First-principles data

We ran PET-OMat-S (machine-learned potential) on TlCrTe2 (space group P4/mmm) (remark: doubtful: it relaxed to a cell whose proportions differ from the given one's by over 8%) and found that its formation enthalpy is 0.3 eV atom⁻¹.
We ran PBE on Cr3Rh2Sn2 (space group P63/mmc) and found that its formation enthalpy is 0.2 eV atom⁻¹.